Relaxed structures from a DFT study of N on O's site near the interface of amorphous Al2O3 on amorphous In3GaZn2O8

They can include metastable forms and reference structures, such as a clean host or a free molecule. Learned potentials proposed many of the starting structures, and made any amorphous part.

A periodic cell (Al52Ga10In30NO157Zn20, charge +4, net moment 1 μB), relaxed in r2SCAN:
270
Lattice="11 0 0 0 11 0 0 0 26.1985" pbc="T T T"
O 7.545 9.482 0.257
O 0.243 10.033 0.311
In 8.215 3.457 0.487
Zn 3.492 0.369 0.706
In 2.598 3.795 0.661
O 5.585 7.217 0.663
Zn 6.853 0.201 0.802
Ga 5.784 5.335 1.049
O 9.288 5.067 1.124
In 3.496 7.484 1.085
In 9.372 9.073 1.115
O 5.999 3.142 1.16
O 1.332 7.711 1.152
O 3.911 5.252 1.427
In 0.119 6.013 1.406
Zn 0.053 2.535 1.695
O 3.268 9.708 1.725
O 9.209 2.21 1.828
O 3.307 2.04 1.898
Zn 1.344 9.636 1.977
O 1.111 4.041 2.305
O 9.508 7.444 2.418
O 5.879 0.097 2.494
O 0.871 0.839 2.593
O 8.903 10.466 2.701
In 5.354 2.116 2.83
O 6.573 5.636 2.796
Zn 8.516 5.691 2.778
O 4.009 7.315 3.164
Zn 4.195 5.231 3.402
Ga 2.364 1.554 3.462
In 4.395 9.544 3.497
Ga 10.389 0.119 3.555
O 0.277 9.433 3.636
Zn 8.988 2.684 3.669
O 0.639 6.521 3.694
O 7.225 1.967 3.954
Ga 10.246 7.736 4.124
O 4.75 3.557 4.241
O 9.591 4.476 4.153
In 7.366 10.724 4.233
O 3.624 0.447 4.284
Zn 2.409 7.178 4.296
O 6.197 8.987 4.319
In 0.754 4.473 4.378
In 6.456 6.938 4.553
O 10.159 1.46 4.792
O 1.832 2.606 4.911
O 2.7 5.343 4.868
O 8.579 7.114 5.012
O 3.067 8.794 5.232
Zn 1.278 9.471 5.304
In 6.513 2.793 5.7
O 6.915 4.9 5.735
O 8.885 10.203 5.751
O 10.915 8.088 5.902
Zn 4.408 0.523 6.034
In 3.383 3.852 6.028
O 6.424 0.531 6.063
In 8.992 5.018 6.103
O 5.252 6.957 6.285
Zn 1.345 1.589 6.56
O 4.679 2.384 6.674
O 0.204 4.728 6.667
O 0.998 10.693 6.725
In 9.521 0.927 6.751
O 8.429 2.884 6.829
In 8.909 8.422 6.874
Zn 0.441 6.615 7.062
In 4.027 8.363 7.11
Zn 5.892 5.467 7.287
O 9.369 6.448 7.62
O 2.26 2.961 7.652
O 4.321 10.446 7.689
O 1.894 7.772 7.818
O 7.15 8.813 7.984
O 0 1.713 8.135
O 4.23 4.753 8.098
Ga 0.94 9.415 8.069
In 6.501 10.848 8.076
O 8.458 0.623 8.613
In 0.496 3.719 8.626
O 10.236 9.021 8.649
In 4.082 2.621 8.702
In 7.859 2.831 8.856
O 6.891 4.799 8.911
O 5.994 1.786 9.035
Zn 8.549 5.796 9.218
O 4.342 8.156 9.252
Zn 1.154 0.894 9.611
O 9.582 4.114 9.634
O 1.762 10.012 9.599
Zn 2.428 7.464 9.7
In 6.576 8.272 9.889
In 3.858 10.281 9.9
In 4.937 5.252 10.004
O 3.014 1.38 10.115
Ga 10.22 8.169 10.32
O 6.052 10.287 10.259
O 8.562 7.303 10.421
O 1.489 3.872 10.531
In 9.121 0.28 10.556
O 0.669 7.074 10.622
O 4.574 3.369 10.794
O 10.85 1.424 10.976
Zn 5.995 1.887 11.013
O 8.012 2.087 10.964
O 3.299 6.279 11.012
O 6.119 6.551 11.057
Ga 2.879 2.864 11.479
O 9.813 9.569 11.48
In 9.24 3.621 11.643
In 1.509 5.546 11.911
O 3.825 9.516 11.924
Zn 7.912 6.766 12.245
In 4.606 7.474 12.214
O 5.554 1.175 12.682
O 6.358 8.494 12.726
Zn 5.687 10.301 12.683
O 2.756 1.29 12.838
Ga 0.02 1.488 12.786
O 8.14 4.886 12.806
O 2.659 4.061 12.928
O 10.593 3.225 13.193
O 9.768 0.353 13.396
Ga 9.904 9.382 13.443
In 2.518 9.304 13.493
N 1.729 1.239 13.637
O 8.834 7.821 13.572
O 0.348 5.801 13.694
O 3.404 7.386 13.829
O 0.579 8.587 13.807
O 5.784 3.815 14.142
Ga 6.049 1.963 14.233
Zn 3.974 4.35 14.216
O 1.682 0.074 14.343
Al 7.588 4.243 14.398
O 7.843 2.411 14.518
Al 10.802 4.358 14.533
In 7.215 8.522 14.688
O 6.413 10.447 14.684
Al 0.557 7.144 14.847
In 9.06 0.881 15.349
O 9.288 9.768 15.271
O 9.288 4.479 15.438
O 7.208 5.702 15.429
O 3.13 9.317 15.544
Al 3.625 7.559 15.707
O 4.045 5.682 15.751
O 5.276 1.517 15.916
O 1.913 6.809 15.896
O 5.581 7.637 15.922
O 0.842 4.233 15.962
O 10.25 7.162 16.048
O 3.052 3.396 16.224
Al 8.749 6.202 16.283
Al 1.987 10.422 16.264
Al 6.086 10.983 16.313
Al 2.401 5.136 16.419
Al 5.691 5.801 16.399
O 10.428 2.154 16.489
Al 1.313 2.608 16.634
Al 9.812 8.823 16.683
O 2.07 1.062 16.784
O 8.1 8.007 16.773
O 0.454 9.653 16.831
O 7.735 0.307 16.896
Al 4.533 2.77 16.952
Al 9.458 3.541 17.197
O 5.643 4.129 17.216
O 5.469 9.738 17.382
Al 6.457 8.15 17.523
O 7.881 2.843 17.798
O 8.75 5.167 17.75
O 3.741 7.663 17.77
O 6.434 6.324 18.035
O 2.652 10.206 18.125
Al 7.091 4.43 18.207
O 2.281 5.258 18.203
Al 7.773 1.2 18.398
Al 4.083 9.275 18.353
O 4.148 1.971 18.459
O 1.388 2.646 18.527
Al 0.885 9.602 18.573
Al 2.518 1.073 18.668
O 10.188 3.492 18.947
Al 2.597 6.872 18.859
O 10.047 9.094 18.933
O 1.248 7.971 19.09
O 6.349 0.572 19.189
Al 1.078 4.354 19.215
O 0.807 0.246 19.337
O 9.28 0.864 19.266
O 6.736 8.501 19.255
Al 10.81 1.845 19.373
O 10.994 5.732 19.415
Al 9.338 5.036 19.818
Al 7.123 6.786 19.75
Al 10.597 7.424 19.837
O 7.398 4.716 19.932
Al 4.981 1.529 20.018
O 8.859 6.828 19.961
O 4.457 9.313 20.125
Al 9.388 10.296 20.121
Al 6.29 9.962 20.314
O 3.209 0.87 20.409
O 3.355 6.693 20.446
O 1.835 4.239 20.867
O 5.852 6.373 20.924
O 5.838 2.806 20.998
O 7.92 10.208 21.01
O 0.428 1.927 21.055
Al 0.97 0.184 21.274
Al 4.75 7.745 21.273
O 5.45 0.341 21.39
Al 6.058 4.613 21.385
O 2.024 9.732 21.383
O 9.762 4.627 21.521
O 0.059 7.456 21.548
O 10.422 10.338 21.511
Al 3.713 10.446 21.474
Al 2.893 5.476 21.637
O 6.113 8.79 21.931
Al 1.286 3.032 22.079
O 4.295 4.565 22.241
Al 6.465 1.64 22.34
Al 1.618 8.142 22.331
Al 10.996 5.761 22.44
O 3.549 8.193 22.553
Al 7.514 9.581 22.631
O 8.133 2.288 22.693
O 1.765 6.274 22.725
O 7.121 4.837 22.862
O 2.681 2.418 23.036
Al 8.785 4.124 22.95
O 0.965 0.415 23.114
O 0.5 3.998 23.283
Al 10.493 10.094 23.287
O 3.856 10.865 23.285
O 8.987 8.976 23.413
O 6.925 0.068 23.514
Al 4.081 3.375 23.545
O 5.527 2.356 23.71
O 9.711 5.907 23.675
Al 2.494 0.811 23.81
O 0.716 8.844 23.821
O 4.949 6.405 24.154
Al 4.082 7.878 24.2
Al 8.576 1.588 24.281
Al 6.524 5.771 24.265
Al 5.316 10.784 24.313
Al 9.214 7.434 24.354
O 9.876 0.372 24.522
O 9.287 3.373 24.619
O 7.513 7.174 24.787
O 5.315 9.085 24.798
Al 0.032 3.819 24.964
O 3.987 3.369 25.33
O 2.756 8.034 25.335
O 2.168 0.522 25.482
Al 0.379 0.592 25.579
Al 5.642 2.526 25.611
Al 0.962 8.387 25.593
O 7.439 1.745 25.662
O 6.628 4.667 25.653
O 5.114 0.722 25.828
O 10.226 7.739 25.772
Al 6.511 8.238 25.801
O 0.368 2.329 25.936
O 1.007 4.926 25.943

A periodic cell (Al52Ga10In30NO157Zn20, charge +4, net moment 1 μB), relaxed in r2SCAN:
270
Lattice="11 0 0 0 11 0 0 0 26.1985" pbc="T T T"
O 0.298 10.051 0.23
O 7.546 9.466 0.279
In 8.245 3.455 0.475
Zn 3.552 0.369 0.747
In 2.591 3.778 0.659
O 5.576 7.179 0.658
Zn 6.869 0.204 0.803
Ga 5.775 5.293 1.047
O 9.265 5.101 1.087
In 3.494 7.475 1.086
In 9.402 9.102 1.104
O 6.014 3.17 1.185
O 1.337 7.721 1.152
O 3.898 5.237 1.432
In 0.114 6.02 1.387
Zn 0.087 2.442 1.627
O 3.291 9.696 1.733
O 9.232 2.218 1.819
O 3.336 2.043 1.925
Zn 1.356 9.697 1.935
O 1.097 3.986 2.282
O 9.506 7.455 2.404
O 5.889 0.103 2.497
O 0.896 0.809 2.604
O 8.923 10.478 2.697
In 5.376 2.121 2.839
O 6.576 5.629 2.79
Zn 8.517 5.698 2.759
O 4.025 7.303 3.166
Zn 4.203 5.222 3.401
Ga 2.384 1.546 3.469
In 4.401 9.532 3.507
Ga 10.405 0.107 3.577
O 0.292 9.421 3.612
Zn 9.013 2.674 3.658
O 0.645 6.502 3.658
O 7.248 1.957 3.961
O 9.598 4.474 4.132
Ga 10.26 7.729 4.1
In 7.377 10.724 4.229
O 3.626 0.426 4.306
O 4.766 3.556 4.252
In 0.762 4.453 4.339
Zn 2.41 7.164 4.277
O 6.211 8.989 4.314
In 6.463 6.937 4.528
O 10.173 1.455 4.803
O 1.843 2.601 4.908
O 2.699 5.331 4.854
O 8.586 7.11 4.999
O 3.077 8.772 5.231
Zn 1.294 9.461 5.277
In 6.528 2.785 5.702
O 6.931 4.889 5.717
O 8.896 10.198 5.747
O 10.93 8.073 5.873
Zn 4.428 0.507 6.046
In 3.386 3.844 6.021
O 6.442 0.52 6.081
In 9.003 5.015 6.077
O 5.281 6.964 6.271
Zn 1.347 1.577 6.542
O 0.218 4.724 6.641
O 4.691 2.375 6.667
O 1.005 10.685 6.694
In 9.513 0.918 6.765
O 8.434 2.876 6.838
In 8.912 8.409 6.857
Zn 0.453 6.614 7.042
In 4.036 8.342 7.107
Zn 5.909 5.463 7.257
O 9.381 6.433 7.601
O 2.275 2.935 7.654
O 4.333 10.426 7.707
O 1.91 7.766 7.809
O 7.172 8.811 8.01
Ga 0.955 9.413 8.037
O 0.006 1.714 8.114
O 4.23 4.765 8.058
In 6.52 10.841 8.099
In 0.485 3.727 8.576
O 10.258 8.981 8.594
O 8.474 0.624 8.66
In 4.103 2.629 8.684
In 7.854 2.825 8.862
O 6.887 4.806 8.896
O 5.989 1.775 9.05
Zn 8.553 5.783 9.191
O 4.351 8.092 9.247
Zn 1.138 0.91 9.603
O 9.581 4.102 9.623
O 1.766 10.053 9.554
Zn 2.422 7.429 9.693
In 4.941 5.331 9.947
In 6.589 8.274 9.918
In 3.848 10.252 9.894
O 2.989 1.422 10.193
Ga 10.222 8.142 10.262
O 6.028 10.279 10.27
O 8.563 7.281 10.404
O 1.497 3.944 10.451
In 9.105 0.314 10.646
O 0.661 7.04 10.576
O 4.598 3.44 10.728
O 10.865 1.471 10.979
Zn 5.977 1.954 11.037
O 7.984 2.116 10.98
O 3.288 6.259 11.042
O 6.105 6.565 11.096
Ga 2.89 2.954 11.342
O 9.844 9.548 11.411
In 9.264 3.614 11.636
In 1.494 5.53 11.894
O 3.766 9.5 11.89
Zn 7.904 6.715 12.22
In 4.558 7.498 12.235
Zn 5.626 10.341 12.601
O 5.446 1.207 12.672
O 6.299 8.559 12.697
Ga 0.013 1.469 12.796
O 8.13 4.855 12.791
O 2.617 3.893 12.905
O 9.623 0.371 13.224
O 2.602 0.728 13.23
O 10.597 3.204 13.199
Ga 9.891 9.365 13.348
O 8.776 7.835 13.512
In 2.488 9.447 13.542
O 0.377 5.751 13.668
O 0.573 8.549 13.695
O 3.356 7.486 13.846
N 1.523 1.014 13.906
O 5.755 3.775 14.137
Ga 6.035 1.914 14.24
Zn 3.915 4.2 14.259
Al 7.555 4.22 14.378
O 7.825 2.395 14.5
Al 10.8 4.332 14.541
In 7.166 8.557 14.63
O 6.424 10.511 14.68
O 1.1 10.966 14.669
Al 0.587 7.131 14.768
O 9.311 9.787 15.155
In 9.059 0.876 15.29
O 9.273 4.467 15.413
O 7.186 5.693 15.399
O 3.067 9.366 15.587
O 4.025 5.692 15.714
Al 3.594 7.591 15.701
O 5.289 1.524 15.949
O 1.887 6.817 15.89
O 10.229 7.142 15.919
O 5.575 7.658 15.901
O 0.842 4.226 15.968
O 3.059 3.392 16.196
Al 8.74 6.178 16.231
Al 6.108 10.997 16.335
Al 2.394 5.147 16.412
Al 5.671 5.814 16.374
Al 1.874 10.402 16.352
O 10.416 2.154 16.466
Al 9.8 8.795 16.514
Al 1.297 2.59 16.647
O 8.114 8.031 16.731
O 2.072 1.056 16.839
O 7.778 0.289 16.896
Al 4.531 2.773 16.968
O 0.351 9.613 16.951
Al 9.451 3.531 17.198
O 5.629 4.149 17.212
O 5.457 9.744 17.377
Al 6.468 8.166 17.506
O 8.75 5.168 17.718
O 3.724 7.671 17.75
O 7.873 2.837 17.787
O 6.443 6.345 18.008
Al 7.092 4.436 18.186
O 2.275 5.263 18.195
O 2.593 10.186 18.179
Al 4.059 9.286 18.342
Al 7.795 1.193 18.4
O 4.136 1.986 18.475
O 1.373 2.654 18.55
Al 2.503 1.07 18.71
Al 0.825 9.593 18.697
Al 2.596 6.877 18.857
O 10.172 3.492 18.96
O 1.254 7.955 19.147
O 6.354 0.572 19.176
Al 1.078 4.369 19.22
O 6.744 8.514 19.244
O 10.089 9.106 19.202
O 9.273 0.888 19.33
O 0.796 0.267 19.427
Al 10.811 1.859 19.437
O 10.989 5.735 19.45
Al 7.123 6.795 19.734
Al 9.335 5.03 19.84
O 7.394 4.71 19.913
Al 10.581 7.432 19.902
Al 4.986 1.532 20.017
O 8.849 6.809 19.979
O 4.445 9.319 20.12
Al 9.39 10.346 20.238
Al 6.289 9.966 20.31
O 3.231 0.878 20.425
O 3.373 6.694 20.434
O 1.858 4.252 20.863
O 5.857 6.379 20.907
O 5.839 2.81 20.995
O 0.433 1.95 21.135
O 7.895 10.216 21.055
Al 4.744 7.746 21.261
Al 0.935 0.224 21.413
O 5.462 0.343 21.389
Al 6.064 4.618 21.366
O 9.763 4.619 21.542
O 1.997 9.789 21.471
Al 3.717 10.453 21.488
Al 2.906 5.493 21.634
O 0.035 7.459 21.611
O 10.38 10.436 21.66
O 6.09 8.786 21.933
Al 1.329 3.072 22.096
O 4.308 4.581 22.231
Al 6.458 1.645 22.336
Al 1.607 8.151 22.365
Al 0.002 5.756 22.47
O 3.543 8.209 22.546
O 8.124 2.28 22.687
O 1.781 6.285 22.725
Al 7.476 9.567 22.656
O 7.122 4.84 22.847
O 2.722 2.432 23.026
Al 8.772 4.103 22.951
O 0.972 0.464 23.324
O 0.54 4.031 23.291
O 3.893 10.87 23.299
O 8.927 8.912 23.442
Al 10.395 10.019 23.372
O 6.932 0.071 23.538
Al 4.107 3.405 23.547
O 5.539 2.372 23.711
O 9.718 5.875 23.712
O 0.692 8.836 23.841
Al 2.584 0.858 23.862
O 4.944 6.407 24.131
Al 4.089 7.886 24.192
Al 8.549 1.56 24.275
Al 6.507 5.751 24.258
Al 5.337 10.784 24.348
Al 9.196 7.384 24.397
O 9.808 0.323 24.538
O 9.293 3.354 24.603
O 7.505 7.121 24.836
O 5.336 9.077 24.808
Al 0.032 3.822 24.954
O 3.992 3.38 25.331
O 2.764 8.041 25.329
Al 0.458 0.588 25.384
O 2.268 0.582 25.532
Al 5.67 2.572 25.612
O 6.585 4.601 25.611
Al 0.972 8.398 25.605
O 7.445 1.757 25.674
O 5.149 0.743 25.844
O 10.228 7.738 25.788
Al 6.516 8.216 25.827
O 0.386 2.307 25.866
O 1 4.923 25.947

A periodic cell (Al52Ga10In30NO157Zn20, charge +3, net moment 2 μB), relaxed in r2SCAN:
270
Lattice="11 0 0 0 11 0 0 0 26.1985" pbc="T T T"
O 0.323 10.056 0.234
O 7.556 9.454 0.297
In 8.254 3.436 0.488
In 2.583 3.755 0.669
O 5.575 7.158 0.667
Zn 6.886 0.198 0.819
Zn 3.58 0.352 0.776
O 9.271 5.093 1.07
Ga 5.773 5.268 1.059
In 3.498 7.458 1.101
In 9.417 9.113 1.132
O 6.015 3.164 1.2
O 1.35 7.717 1.171
O 3.894 5.221 1.429
In 0.119 6.013 1.411
Zn 0.094 2.404 1.643
O 3.305 9.679 1.745
O 9.236 2.198 1.823
O 3.344 2.033 1.929
Zn 1.37 9.714 1.944
O 1.099 3.949 2.293
O 9.504 7.44 2.399
O 5.896 0.089 2.494
O 0.905 0.775 2.623
O 8.932 10.485 2.701
In 5.375 2.103 2.85
O 6.586 5.616 2.783
Zn 8.522 5.678 2.755
O 4.037 7.282 3.169
Zn 4.2 5.213 3.399
Ga 2.395 1.529 3.47
In 4.412 9.514 3.517
Ga 10.408 0.079 3.621
O 0.646 6.474 3.637
O 0.288 9.394 3.601
Zn 9.027 2.656 3.664
O 7.255 1.948 3.944
O 9.595 4.465 4.114
Ga 10.261 7.7 4.092
O 4.779 3.558 4.24
In 7.384 10.714 4.232
O 3.666 0.428 4.292
In 0.761 4.426 4.348
Zn 2.41 7.144 4.27
O 6.229 8.971 4.301
In 6.469 6.917 4.529
O 10.195 1.458 4.812
O 2.696 5.315 4.839
O 1.856 2.583 4.892
O 8.589 7.1 4.98
O 3.08 8.758 5.207
Zn 1.29 9.422 5.268
In 6.548 2.786 5.686
O 6.941 4.892 5.702
O 8.957 10.195 5.699
O 10.942 8.038 5.85
Zn 4.463 0.496 6.041
In 3.4 3.835 6.008
O 6.487 0.512 6.073
In 9.013 5 6.071
O 5.257 6.943 6.247
Zn 1.371 1.536 6.519
O 4.722 2.366 6.633
O 0.217 4.702 6.604
O 1.049 10.646 6.683
In 9.523 0.904 6.779
O 8.45 2.866 6.795
In 8.932 8.41 6.826
Zn 0.447 6.587 7.052
In 4.024 8.337 7.089
Zn 5.914 5.463 7.249
O 2.297 2.894 7.595
O 9.388 6.441 7.569
O 4.358 10.416 7.677
O 1.895 7.735 7.793
O 7.158 8.808 7.909
O 4.222 4.746 8.008
Ga 0.962 9.39 8.034
O 0.043 1.666 8.088
In 6.558 10.848 8.102
In 0.509 3.677 8.545
In 4.122 2.609 8.645
O 10.256 8.98 8.569
O 8.512 0.626 8.683
In 7.865 2.83 8.818
O 6.877 4.809 8.865
O 6.016 1.762 9.008
Zn 8.527 5.814 9.152
O 4.313 8.095 9.202
O 9.581 4.127 9.489
Zn 1.193 0.857 9.606
O 1.798 9.979 9.559
Zn 2.356 7.443 9.704
In 6.537 8.247 9.791
In 4.843 5.335 9.916
In 3.879 10.248 9.882
O 3.063 1.378 10.109
O 6.035 10.241 10.234
O 1.677 3.959 10.275
Ga 10.18 8.171 10.256
O 8.514 7.323 10.361
O 0.581 7.016 10.561
In 9.223 0.435 10.721
O 4.649 3.417 10.678
O 8.003 2.182 10.934
O 0.013 1.479 10.966
Zn 6.013 1.937 10.996
O 3.216 6.287 11.039
O 6.019 6.608 10.979
Ga 2.946 2.936 11.295
O 9.86 9.583 11.409
In 9.109 3.83 11.523
In 1.381 5.417 11.829
O 3.834 9.522 11.915
Zn 7.811 6.906 12.213
In 4.528 7.46 12.229
O 5.575 1.163 12.639
O 10.794 3.645 12.59
O 7.826 4.98 12.58
Zn 5.694 10.274 12.659
Ga 0.139 1.717 12.83
O 2.684 3.963 12.803
O 6.309 8.423 12.752
O 2.882 1.302 12.944
N 1.901 0.552 13.032
O 9.718 0.54 13.155
Ga 9.908 9.491 13.338
O 8.818 7.949 13.514
In 2.471 9.412 13.487
O 0.624 5.774 13.755
O 0.572 8.668 13.83
O 3.385 7.534 13.894
O 5.706 3.841 14.113
Ga 6.011 1.999 14.191
Al 7.537 4.306 14.219
Zn 3.845 4.251 14.268
O 7.802 2.477 14.423
Al 10.986 4.192 14.38
O 0.509 2.403 14.537
O 6.379 10.434 14.649
In 7.172 8.502 14.685
Al 0.603 7.158 14.823
O 9.322 4.572 14.868
O 9.486 9.985 15.135
In 9.102 1.042 15.251
O 7.212 5.752 15.337
O 2.977 9.457 15.547
Al 3.578 7.608 15.737
O 3.988 5.721 15.759
O 5.25 1.539 15.875
O 10.157 7.197 15.898
O 5.542 7.668 15.943
Al 8.92 5.911 15.962
O 1.874 6.896 16.005
O 3.003 3.404 16.096
O 0.714 4.343 16.13
Al 1.108 2.535 16.245
Al 6.094 0.013 16.271
Al 5.684 5.836 16.336
Al 2.318 5.154 16.458
Al 9.757 8.874 16.46
Al 1.899 10.345 16.558
O 8.044 8.397 16.722
O 7.734 0.395 16.828
O 1.902 1.053 16.781
O 10.273 2.101 16.75
Al 4.49 2.805 16.895
O 0.339 9.602 17.036
O 5.628 4.166 17.162
O 5.43 9.8 17.374
O 8.762 5.022 17.49
Al 6.468 8.224 17.512
Al 9.414 3.374 17.554
O 3.725 7.742 17.795
O 7.774 2.804 17.985
O 6.518 6.355 17.979
Al 7.083 4.463 18.154
O 2.603 10.236 18.239
O 2.344 5.26 18.256
Al 7.77 1.119 18.421
O 4.123 2.001 18.418
Al 4.087 9.341 18.402
Al 2.458 1.162 18.717
O 1.326 2.626 18.708
Al 0.781 9.576 18.797
Al 2.628 6.888 18.884
O 6.334 0.51 19.214
O 10.064 3.444 19.21
O 1.27 7.941 19.198
Al 1.154 4.347 19.259
O 6.709 8.507 19.275
O 10.101 9.071 19.328
O 9.255 0.833 19.37
O 0.777 0.232 19.531
Al 10.813 1.828 19.528
O 10.998 5.674 19.485
Al 7.139 6.783 19.718
O 7.417 4.752 19.896
Al 10.606 7.386 19.94
Al 4.988 1.539 19.986
Al 9.355 5.001 19.998
O 8.872 6.777 19.986
O 4.442 9.339 20.175
Al 9.391 10.326 20.311
O 3.265 0.903 20.407
Al 6.287 9.96 20.36
O 3.386 6.7 20.474
O 1.88 4.256 20.927
O 5.872 6.386 20.914
O 5.847 2.823 20.975
O 7.89 10.19 21.109
O 0.414 1.922 21.247
Al 4.75 7.748 21.292
O 5.466 0.364 21.428
Al 6.071 4.629 21.366
Al 0.906 0.207 21.506
O 2.008 9.811 21.535
Al 3.72 10.498 21.506
O 9.769 4.632 21.673
Al 2.924 5.502 21.682
O 0.061 7.413 21.654
O 10.358 10.42 21.753
O 6.082 8.785 21.985
Al 1.347 3.065 22.14
Al 6.446 1.663 22.325
O 4.33 4.578 22.254
Al 1.625 8.141 22.409
Al 0.04 5.741 22.576
O 3.546 8.197 22.577
O 8.116 2.259 22.701
Al 7.476 9.543 22.705
O 1.815 6.283 22.797
O 7.13 4.832 22.86
O 2.746 2.406 23.04
Al 8.749 4.042 23.005
O 0.59 4.027 23.349
O 3.906 10.864 23.331
O 0.981 0.447 23.422
Al 10.372 9.971 23.448
O 8.915 8.868 23.494
O 6.969 0.065 23.588
Al 4.117 3.398 23.562
O 5.552 2.371 23.72
O 9.789 5.859 23.843
Al 2.61 0.855 23.914
O 0.691 8.809 23.875
O 4.952 6.403 24.143
Al 4.101 7.884 24.217
Al 8.501 1.482 24.283
Al 6.507 5.735 24.275
Al 5.355 10.778 24.371
Al 9.203 7.357 24.47
O 9.791 0.293 24.579
O 9.287 3.319 24.623
O 5.357 9.069 24.827
O 7.509 7.089 24.878
Al 0.013 3.839 24.99
O 3.994 3.372 25.341
Al 0.474 0.595 25.381
O 2.779 8.05 25.351
O 2.291 0.611 25.583
Al 5.674 2.574 25.629
O 6.577 4.567 25.61
Al 0.986 8.398 25.641
O 7.439 1.742 25.699
O 10.235 7.755 25.838
O 5.156 0.741 25.855
O 0.388 2.311 25.88
Al 6.525 8.201 25.856
O 1.006 4.928 25.977
